First-principles data

At the rev-vdW-DF2 level, atomic I adsorbed on Si-terminated tetragonal MoSi₂(112) precovered with 4.0 PF₃ per nm² (supercell area of 1.24 nm²) (remark: the layer rearranges into a lower form than its reference; an adsorbed state may be short-lived; the layer has a lower arrangement that the search missed; the search may have missed a lower arrangement of the layer) shows a shortest bond from adsorbate I to surface Si of 2.55 Å.
At the rev-vdW-DF2 level, atomic I adsorbed on Si-terminated Mo3Si(110) precovered with 17.0 O per nm² (1.35 nm² cell) (remark: the surface itself rearranges; the layer rearranges into a lower form than its reference; an adsorbed state may be short-lived; the layer has a lower arrangement that the search missed; the search may have missed a lower arrangement of the layer; may include a further rebuilding of the surface) shows a shortest bond from adsorbate I to surface Si of 2.38 Å.